Calculated properties

| formula | system | method | remark | BE(Si 2p3/2) relative to E_vac of the surface prior to adsorption (single-line experimental calibration) [eV] |
|---|---|---|---|---|
| fluorinated monoclinic HfO2(-111), with 18.3 F per nm² | Si atom (bonded to H and 3 C) of intact adsorbed SiHMe3, coverage 0.76 per nm² | PBEsol ΔSCF on r2SCAN+rVV10 geometries | its lab check passed, but had no case like this; the surface is metastable, as it has a lower form; a bond of the surface opens | 106.35 |